Formula; Symmetry; System; Theory; Theoretical direct band gap [eV]; lab value
trigonal BeZn₃S₃Te; P3m1, trigonal; -; r2SCAN0; 2.333; -
LiNbO3-type MgTiO3; R3c; -; evGW0@r2SCAN; 6.269; MgTiO3 (geikielite, R-3): band gap = 3.7 eV
LaBiO4; C2/c; -; M06-SX; 3.181; -
AlPO4; P21; +1.2% biaxial strain in the (001) plane; r2SCAN+D3(BJ)-ATM; 6.324; -